| crystal | case | functional | remark | size of its energy difference between the two domains [eV] |
|---|---|---|---|---|
| O vacancy at the 180° domain wall on (100) in polar orthorhombic (Pca2₁) HfO2 | tetragonal mode preserved across the wall, polar layers in registry, charge state +1, defect at (0.25, 0.75, 0.25) in the nonpolar parent cell, 3-fold coordinated O site, one defect per 51 Å² of wall | PBEsol on r2SCAN+rVV10 geometries | not checked against measurements; uncorrected for its images' field, which can attract the wall | 0.004 |
| La_Hf–V_O pair at the 180° (110) DW in polar o-phase Hf0.5Zr0.5O2 (Pca2_1) | tetragonal distortion pattern reversed, polar layers aligned, cation layers alternating along c, charge state +1, defect pair at (0, 0, 0) and (0.25, -0.25, -0.25) in the nonpolar parent cell, 3-fold coordinated O site, wall area 74 Å² per pair | HSE06 on r2SCAN+rVV10 geometries | not checked against measurements; the defect changes its form as the wall passes; uncorrected for its images' field, which can attract the wall | 0.245 |